Simulation summary

A nearest-neighbor Ga_Zn–V_Zn pair in wurtzite zinc oxide (No. 186) (spin magnetic moments of 1 and 0 μB in charge states 0 and -1, respectively) was studied in HISS (remark: such values missed their lab check), where its Franck–Condon relaxation energy in charge state 0 after a vertical transition from charge state -1 equals 0.92 eV, its electron–phonon coupling strength (Huang–Rhys factor) in charge state 0, from the geometry of charge state -1 equals 28, its ħω_eff, charge state q = 0, along the 0/-1 configuration coordinate equals 28 meV, its Franck–Condon relaxation energy in charge state -1 after a vertical transition from charge state 0 equals 1.08 eV, its electron–phonon coupling strength (Huang–Rhys factor) in charge state -1, from the geometry of charge state 0 equals 28 and its ħω_eff, charge state q = -1, along the 0/-1 configuration coordinate equals 34 meV.

Within r2SCAN, an O atom (bonded to 2 Ga and 1 Zn at 1.82 to 2.00 Å) in amorphous Ga-Zn oxide (Ga:Zn = 1:2) (defect-free, quenched sample 5) (remark: such values missed their lab check; a learned potential made the glass) is found to have an oxygen-17 quadrupolar coupling C_Q of 5.46 MHz and a η (EFG) of 0.38.